{"formula": "NaLiAsPN4(100) surface", "sg": "I-4", "case": "12.4 Å slab", "xc": "DFT-PBE", "theoretical energy gap [eV]": 1.2}
{"formula": "Na2HgSI", "sg": "P4/mmm", "xc": "PET-OMAD-S (machine-learned potential)", "volume [Å³/atom]": 30}
{"formula": "Ti2HfCN2", "sg": "P-3m1", "xc": "SCAN", "near-Fermi-level density of states (DOS, window half-width ≈ 0.4 eV) [states/eV per atom]": 0.305}
{"formula": "MnP-type NiSi(100) surface", "case": "5.2 Å slab", "xc": "DFT-PBE", "near-Fermi-level density of states (DOS, window half-width ≈ 0.2 eV) [states/eV per atom]": 0.727}
{"formula": "W2MoC3", "sg": "P-6m2", "case": "neutral Mo-on-W antisite defect (MoW), 24-atom cell, chemical potentials of the pure elements", "xc": "LAK", "remark": "doubtful: it includes the strain energy of another functional's geometry", "defect formation energy [eV]": 0.0}
{"formula": "TaMoS3Se", "sg": "P3m1", "xc": "optB88-vdW", "remark": "doubtful", "near-Fermi-level density of states (DOS, window half-width ≈ 0.4 eV) [states/eV per atom]": 0.346}
{"formula": "fcc Cu", "xc": "DFT (r2SCAN)", "near-Fermi-level density of states (DOS, window half-width ≈ 0.2 eV) [states/eV per atom]": 0.285, "average band velocity magnitude at E_F [10⁵ m/s]": 11.41}
{"formula": "SnIn", "sg": "C2/m", "xc": "DFT-PBE", "near-Fermi-level density of states (DOS, window half-width ≈ 0.2 eV) [states/eV per atom]": 0.471, "average band velocity magnitude at E_F [10⁵ m/s]": 12.99}
{"formula": "ScCuSi", "case": "(10-10) film, about 11 Å thick (on the ordered crystal's own axes), with Li for the outermost Sc", "xc": "DFT-PBEsol", "mean NN distance [Å]": 2.497, "geometric thickness (center to center of the outermost atoms) [Å]": 9.934, "nearest-neighbour distance from a substitution site to the rest of the slab [Å]": 2.597}
{"formula": "TaNbC2", "sg": "R-3m", "case": "neutral Ta vacancy (VTa), 28-atom cell, chemical potentials of the pure elements", "xc": "DFT-PBEsol", "defect formation energy [eV]": 4.6}
{"formula": "Ga2SeS", "sg": "R3m", "case": "Cl atom occupying a S lattice site (ClS) (site 1 of 2), 1/8 substitution", "xc": "MACE-MPA-0+D3(BJ) (machine-learned potential)", "substitutional energy [eV]": 0.2}
{"formula": "BaSrTiSnO6", "sg": "Pmmm", "xc": "LDA+U", "remark": "doubtful: the cell and its end members may not have kept one structure", "ΔE_mix vs. P4/mmm Ba2TiSnO6 and P4/mmm Sr2TiSnO6 [meV per atom]": 2.383}
{"formula": "TiMoN2", "sg": "P-6m2", "case": "Sb atom occupying a Mo lattice site (SbMo), doped with 11.1% antimony", "xc": "vdW-DF-cx", "near-Fermi-level density of states (DOS, window half-width ≈ 0.4 eV) [states/eV per atom]": 0.347}
{"formula": "SnPtTe4", "case": "film, in (110) orientation,, roughly 11 Å in thickness, corresponding to a {100} face of the cubic parent", "xc": "DFT (r2SCAN)", "CBM depth below vacuum [eV]": 4.8}
{"formula": "Ni4GeSi3", "sg": "Pm", "case": "As atom occupying a Si lattice site (AsSi) (site 1 of 3), 1/12 substitution", "xc": "DFT-PBEsol", "near-Fermi-level density of states (DOS, window half-width ≈ 0.4 eV) [states/eV per atom]": 0.326}
{"formula": "BeNi3Al2(010) surface", "sg": "Cmmm", "case": "18.0 Å slab", "xc": "PW91", "remark": "doubtful: it includes the strain energy of another functional's geometry", "surface energy γ [J/m²]": 1.6}
{"formula": "GeSc2S4", "sg": "I-4m2", "xc": "DFT (LDA)", "volume [Å³/atom]": 19}
{"formula": "Al4PAs2Sb", "sg": "Cmmm", "xc": "DFT (LDA)", "remark": "doubtful: it includes the strain energy of another functional's geometry", "formation energy from the elements [eV atom⁻¹]": -0.2}
{"formula": "W2MoSi6", "sg": "C222", "xc": "DFT-PBE", "B_0 [GPa]": 216}
{"formula": "rock-salt ZnO(001) surface", "sg": "Fm-3m", "case": "10.7 Å slab", "xc": "WC", "remark": "doubtful: it includes the strain energy of another functional's geometry", "surface energy γ [J/m²]": 0.8}
{"formula": "GaBP2", "sg": "P3m1", "xc": "PET-MAD-S 1.6 (machine-learned potential)", "elastic modulus C44 [GPa]": 69.64, "VRH Poisson's ratio": 0.210, "Vickers hardness H_V from an empirical formula [GPa]": 12.19, "longitudinal sound speed in the polycrystalline material [km/s]": 7.646, "polycrystalline transverse sound velocity [km/s]": 4.633, "Debye temperature from elastic constants [K]": 608.4}
{"formula": "TaTiW2", "sg": "P2/m", "case": "Bi substituting for W, 12.5% Bi", "xc": "DFT (r2SCAN)", "near-Fermi-level density of states (DOS, window half-width ≈ 0.4 eV) [states/eV per atom]": 0.850}
{"formula": "LiPbOI(010) surface", "sg": "C2/m", "case": "10.1 Å slab", "xc": "MACE-MPA-0 (machine-learned potential)", "surface energy γ [J/m²]": 0.2}
{"formula": "NiCuAl2", "sg": "P4/mmm", "xc": "DFT (LDA)", "near-Fermi-level density of states (DOS, window half-width ≈ 0.4 eV) [states/eV per atom]": 0.241}